Computed values

Formula	Space group	Method	Strain at the best match to diamond(001) that keeps its symmetry [%]	Smallest cell that fits diamond(001) within 2% [Å²]	Strain at the best simple match to diamond(001) that keeps its symmetry [%]	Strain at the best simple match to diamond(001) [%]
Zr3Re3OsBe2	P4322	DFT-r2SCAN	1.8	25	1.8	1.8
Hf3Zr3TaOs2	I4mm	DFT-r2SCAN	9.9	51	9.9	9.9
ThPa3Hf2Si2N4	I-4m2	DFT-r2SCAN	1.0	13	1.0	1.0
Hf2Ta4N3	P42/mnm	DFT-r2SCAN	2.8	108	2.8	2.8